- unmodified copper (111), ordered monolayer of the phosphonic acid C10H6F17O3P (R-PO(OH)2 → RPO3H* + ½ H2, R = 1H,1H,2H,2H-perfluorodecyl), coverage 2.6 molecules nm⁻², 1 per surface cell: rev-vdW-DF2 average number of bonds anchoring the adsorbate to the surface 2 per molecule, mean bond length between adsorbate O and surface Cu 2.00 Å
- unmodified silver (111), ordered monolayer of the thiol C7H8S (R-SH → RS* + ½ H2, R = benzyl), coverage 3.97 molecules nm⁻², 2 per surface cell: rev-vdW-DF2 (remark: without the metal adatoms that real thiolates bind) average number of bonds anchoring the adsorbate to the surface 2.5 per molecule, mean bond length between adsorbate S and surface Ag 2.63 Å